CHf$_2$Sn MAX phase | phonons alone in r²SCAN, at 300 K | electron λ$_{mfp}$ (300 K, r2SCAN) 9.6 nm
Bi$_2$CuZr$_6$ (space group P$\bar{6}$2m, No. 189) | phonons alone in r²SCAN, at 300 K | electron λ$_{mfp}$ (300 K, r2SCAN) 3.4 nm
C$_2$NbZr (space group R$\bar{3}$m, No. 166) | phonons alone in r²SCAN, at 300 K | electron λ$_{mfp}$ (300 K, r2SCAN) 5.1 nm
Hf$_6$N$_5$ (space group C2/m, No. 12) | phonons alone in r²SCAN, at 300 K | electron λ$_{mfp}$ (300 K, r2SCAN) 4.3 nm
C14 Laves phase BaNa$_2$ | phonons alone in r²SCAN, at 300 K | electron λ$_{mfp}$ (300 K, r2SCAN) 11.8 nm
beta-WB (space group Cmcm) | phonons alone in r²SCAN, at 300 K | electron λ$_{mfp}$ (300 K, r2SCAN) 6.2 nm
Cu$_2$LiSe$_2$ (space group P$\bar{3}$m1, No. 164) | phonons alone in r²SCAN, at 300 K | electron λ$_{mfp}$ (300 K, r2SCAN) 3.7 nm
PPd$_5$Tl (space group P4/mmm, No. 123) | phonons alone in r²SCAN, at 300 K | electron λ$_{mfp}$ (300 K, r2SCAN) 26.0 nm
Na2CdPb (space group F-43m) | phonons alone in r²SCAN, at 300 K | electron λ$_{mfp}$ (300 K, r2SCAN) 31.0 nm
CaNiSi$_2$ (space group Cmcm, No. 63) | phonons alone in r²SCAN, at 300 K | electron λ$_{mfp}$ (300 K, r2SCAN) 7.5 nm
CuSe2 (space group Pa-3) | phonons alone in r²SCAN, at 300 K | electron λ$_{mfp}$ (300 K, r2SCAN) 3.4 nm
Sc5As2Se4 (space group C2/m) | phonons alone in r²SCAN, at 300 K | electron λ$_{mfp}$ (300 K, r2SCAN) 11.4 nm